Simulation summary

- substrate-free HfO2 film 6 cation layers thick, cut parallel to the (100) plane of the non-polar Pbcn crystal, indexing cell 4.9 × 5.7 × 5.2 Å, biaxial strain: +3%, adsorbates: none: one-shot HSE06 on r2SCAN+rVV10 orbitals and geometries (remark: not checked against measurements; the k-mesh can miss a band edge) electron affinity (from the bulk band edge, mean of both faces) 2.70 eV
- substrate-free ZrO2 film 6 cation layers thick, cut parallel to the (100) plane of the non-polar Pbcn crystal, clean slab, indexed to a 5.0 × 5.6 × 5.2 Å bulk cell: one-shot HSE06 on r2SCAN+rVV10 orbitals and geometries (remark: not checked against measurements; the Pbcn crystal isn't quite a minimum; it may have no barrier to the lower form; only metastable; the k-mesh can miss a band edge) electron affinity (from the bulk band edge, face with the higher vacuum level) 2.61 eV, electron affinity (from the bulk band edge, face with the lower vacuum level) 2.58 eV
- a free-standing (010) film of 12 cation layers cut from monoclinic (P21/c) Hf0.5Zr0.5O2, Hf and Zr in alternate planes, bare: one-shot HSE06 on r2SCAN+rVV10 orbitals and geometries (remark: not checked against measurements; the k-mesh can miss a band edge) electron affinity (from the bulk band edge, face with the higher vacuum level) 3.46 eV, electron affinity (from the bulk band edge, face with the lower vacuum level) 3.38 eV